We ran r2SCAN meta-GGA on raspite (lead tungstate) in P21/c and found that its elastic constant (C44) is 27.6 GPa, its elastic constant (C55) is 17.8 GPa, its elastic constant (C66) is 49.5 GPa, its elastic constant (C15) is 6.1 GPa, its elastic constant (C25) is 8.9 GPa and its elastic constant (C35) is 3.0 GPa.
When Al4CuPdSr2 in Amm2 is calculated with r2SCAN meta-GGA, the elastic constant (C11) is 115 GPa, the elastic constant (C12) is 40.1 GPa, the elastic constant (C13) is 27.1 GPa, the elastic constant (C22) is 132 GPa, the elastic constant (C23) is 27.4 GPa and the elastic constant (C33) is 78.3 GPa.
When P3Pd3Sr2 in Immm is calculated with r2SCAN meta-GGA, the elastic constant (C11) is 168 GPa, the elastic constant (C12) is 63.4 GPa, the elastic constant (C13) is 81.8 GPa, the elastic constant (C22) is 140 GPa, the elastic constant (C23) is 63.1 GPa and the elastic constant (C33) is 183 GPa.
When GaZn3 in I4/mmm is calculated with r2SCAN meta-GGA (remark: elastically unstable), the elastic constant (C11) is 153 GPa, the elastic constant (C12) is 49.1 GPa, the elastic constant (C13) is 45.7 GPa, the elastic constant (C33) is 152 GPa, the elastic constant (C44) is -5.5 GPa and the elastic constant (C66) is -6.2 GPa.
When Hf3Rh5 in Pbam is calculated with r2SCAN meta-GGA, the elastic constant (C11) is 324 GPa, the elastic constant (C12) is 137 GPa, the elastic constant (C13) is 160 GPa, the elastic constant (C22) is 317 GPa, the elastic constant (C23) is 185 GPa and the elastic constant (C33) is 280 GPa.
We ran r2SCAN meta-GGA on AgPO3 in P21/c and found that its elastic constant (C11) is 77.9 GPa, its elastic constant (C12) is 51.3 GPa, its elastic constant (C13) is 40.9 GPa, its elastic constant (C22) is 73.4 GPa, its elastic constant (C23) is 37.2 GPa and its elastic constant (C33) is 54.3 GPa.
We ran r2SCAN meta-GGA on Nb3NiSi3 in C2/m and found that its elastic constant (C44) is 141 GPa, its elastic constant (C55) is 103 GPa, its elastic constant (C66) is 116 GPa, its elastic constant (C15) is 10.8 GPa, its elastic constant (C25) is -2.6 GPa and its elastic constant (C35) is -1.5 GPa.
We ran r2SCAN meta-GGA on Ga3RhSc4 in P4/mmm and found that its elastic constant (C11) is 119 GPa, its elastic constant (C12) is 91.9 GPa, its elastic constant (C13) is 80.5 GPa, its elastic constant (C33) is 118 GPa, its elastic constant (C44) is 66.6 GPa and its elastic constant (C66) is 70.6 GPa.
When C12H11IO4 in P-1 is calculated with r2SCAN+rVV10, the elastic constant (C11) is 18.5 GPa, the elastic constant (C12) is 4.5 GPa, the elastic constant (C13) is 1.4 GPa, the elastic constant (C22) is 41.0 GPa, the elastic constant (C23) is 6.7 GPa and the elastic constant (C33) is 27.7 GPa.
When Mg8RhSn2 in Immm is calculated with r2SCAN meta-GGA, the elastic constant (C44) is 22.0 GPa, the elastic constant (C55) is 15.9 GPa and the elastic constant (C66) is 44.7 GPa.
When Cu2In3Sr3 in C2/m is calculated with r2SCAN meta-GGA, the elastic constant (C11) is 58.4 GPa, the elastic constant (C12) is 42.8 GPa, the elastic constant (C13) is 11.3 GPa, the elastic constant (C22) is 58.8 GPa, the elastic constant (C23) is 25.3 GPa and the elastic constant (C33) is 59.6 GPa.
When Ag2Ba6Ir in P21/c is calculated with r2SCAN meta-GGA, the elastic constant (C46) is -0.2 GPa.
We ran r2SCAN meta-GGA on Ag8Al in I4/mmm and found that its elastic constant (C11) is 163 GPa, its elastic constant (C12) is 61.5 GPa, its elastic constant (C13) is 95.5 GPa, its elastic constant (C33) is 126 GPa, its elastic constant (C44) is 46.7 GPa and its elastic constant (C66) is 14.3 GPa.
When AgCa8Ga2 in C2/m is calculated with r2SCAN meta-GGA, the elastic constant (C11) is 37.9 GPa, the elastic constant (C12) is 19.0 GPa, the elastic constant (C13) is 15.3 GPa, the elastic constant (C22) is 53.0 GPa, the elastic constant (C23) is 20.5 GPa and the elastic constant (C33) is 43.1 GPa.
We ran r2SCAN+rVV10 on (NS2)(AsF6) in C2/m and found that its elastic constant (C44) is 10.5 GPa, its elastic constant (C55) is 13.7 GPa, its elastic constant (C66) is 2.6 GPa, its elastic constant (C15) is 10.2 GPa, its elastic constant (C25) is -2.0 GPa and its elastic constant (C35) is 3.9 GPa.
We ran r2SCAN meta-GGA on AlGa5Mg6 in Immm and found that its elastic constant (C44) is 24.7 GPa, its elastic constant (C55) is 32.6 GPa and its elastic constant (C66) is 27.5 GPa.
When CdS4Zn3 in P-43m is calculated with r2SCAN meta-GGA, the elastic constant (C11) is 96.6 GPa, the elastic constant (C12) is 61.4 GPa and the elastic constant (C44) is 40.4 GPa.
When NaZn(BH4)3 in P21/c is calculated with r2SCAN meta-GGA, the elastic constant (C44) is 2.7 GPa, the elastic constant (C55) is 6.6 GPa, the elastic constant (C66) is 1.6 GPa, the elastic constant (C15) is 0.2 GPa, the elastic constant (C25) is -0.8 GPa and the elastic constant (C35) is -3.9 GPa.
When calcium carbide-III is calculated with r2SCAN meta-GGA, the elastic constant (C44) is 16.7 GPa, the elastic constant (C55) is 55.0 GPa, the elastic constant (C66) is 1.2 GPa, the elastic constant (C15) is -19.0 GPa, the elastic constant (C25) is 11.7 GPa and the elastic constant (C35) is 1.7 GPa.
We ran r2SCAN meta-GGA on GaIr2Mg8 in C2/m and found that its elastic constant (C46) is 5.5 GPa.
When B2CoIr2Sc in Cmmm is calculated with r2SCAN meta-GGA, the elastic constant (C44) is 162 GPa, the elastic constant (C55) is 141 GPa and the elastic constant (C66) is 154 GPa.
When Nd2MgCu2 in P4/mbm is calculated with r2SCAN meta-GGA, the elastic constant (C11) is 74.1 GPa, the elastic constant (C12) is 51.9 GPa, the elastic constant (C13) is 50.6 GPa, the elastic constant (C33) is 74.0 GPa, the elastic constant (C44) is 25.1 GPa and the elastic constant (C66) is 17.9 GPa.
We ran r2SCAN meta-GGA on La2S5Th in Pnma and found that its elastic constant (C44) is 43.6 GPa, its elastic constant (C55) is 35.9 GPa and its elastic constant (C66) is 40.9 GPa.
We ran r2SCAN meta-GGA on CuFeNiRh in F-43m and found that its elastic constant (C11) is 241 GPa, its elastic constant (C12) is 187 GPa and its elastic constant (C44) is 127 GPa.